Simulation summary

Si0.5Ge0.5(100)-(2×1), with one H on each dimer atom versus amorphous SiO2 with 4.1 OH per nm², initial uptake of GeH4 with no inhibitor, at 10 Pa precursor
functional: transition-state theory on optB88-vdW//r2SCAN+rVV10 (no better than guessing on published processes)
remark: r2SCAN+rVV10 missed its lab check on sticking probabilities; first steps on ideal surfaces, not a film's selectivity; one patch of a glass that a learned potential made; the reference surface relaxed to a lower form; the slab has a lower form; this approach missed its lab check on selectivity
log10 of the uptake rate on H-terminated SiGe over that on SiO2 (400 °C): -1.7
log10 of the uptake rate on H-terminated SiGe over that on SiO2 (500 °C): -1.3
log10 of the uptake rate on H-terminated SiGe over that on SiO2 (600 °C): -1.0